low-cristobalite SiO2 (101) facet terminated by single silanols at 4.9/nm², Fe atom (in CHFeO2; bonded to 2 O, and to 2 O of the surface) of the adsorbed product of the step O-Fe(C5H5)* + HCOOH → O-Fe(O2CH)* + CpH (earlier: FeCp2 binds at O-H and loses Cp as CpH), coverage 0.61 × 10¹⁴ cm⁻² by r2SCAN ΔSCF on r2SCAN+rVV10 geometries (remark: not checked against measurements; the product may have lower forms; less sure, as electrons probably drifted into a level that the hole pulls down; about the mean of a spin-split line; functionals disagree widely; less sure for a transition metal in a compound) → core-level Fe 2p3/2 binding-energy shift (relative to Fe bonded to 10 C in gaseous FeCp2) 2.60 eV, final-state (screening) part of the Fe 2p3/2 shift (relative to Fe bonded to 10 C in gaseous FeCp2) 1.11 eV